First-principles data

| Compound | System | Method | Remark | Result |
|---|---|---|---|---|
| low-density non-crystalline InGaZnO$_{4}$ (mass density 5.53 g/cm³) | O atom (bonded to 2 Ga and 1 Zn; 2.89 Å from the defect) at interstitial H (charge +1; as a hydroxyl; nearest metals Ga at 2.3 Å, Zn at 2.6 Å, Zn at 2.7 Å, Ga at 2.9 Å and In at 3.1 Å) | LAK on r2SCAN geometries | such values missed their lab check; a learned potential made the glass | ¹⁷O quadrupole coupling C_Q (eQV_zz/h) 4.88 MHz |
| amorphous SiO2 with 4.1 OH per nm² | tricarbonyl(trimethylenemethane)ruthenium adsorbed on a full inhibitor layer of butyltrihydroxysilane (bound by Si(nBu)(OH)3 + H* → SiC4H11O2* + H2O; 2.8 per nm²), 1.45 nm² cell | transition-state theory on HSE06-D3(BJ)//r2SCAN+rVV10 | not checked against measurements; one patch of a glass that a learned potential made; the slab has a lower form; with estimated vibrations | Arrhenius E$_{des}$ for intact molecular desorption at 250 °C 0.56 eV; log10[k$_{des}$,mol (s⁻¹)] at 150 °C 10.9; log10[k$_{des}$,mol (s⁻¹)] at 250 °C 12.2; log10[k$_{des}$,mol (s⁻¹)] at 350 °C 13.0 |